β-GaSe (P63/mmc), sheet, 2 layers by PBE+D3 -> electron affinity χ 3.94 eV; vs observed: GaSe (phase not stated): electron affinity = 3.35 eV